r2SCAN+rVV10 gives vanadia (space group Pnma, no. 62) an effective mass of electrons of 3.60 mₑ.